Computed values

1. clean (-111) face of HfO2 in the monoclinic phase, surface O atom (bonded to 2 Hf, and to Ti of the adsorbate; level with the adsorbate-free surface's top heavy atom) beside reacted TiI4 (split into I3Ti (on Hf and O) and I (on Hf)), coverage 0.76 per nm²: r2SCAN+rVV10 (remark: other products may be lower) shortest bond length O-Hf 2.20 Å, longest bond length O-Hf 2.28 Å, bond length O-Ti (to the adsorbate) 1.85 Å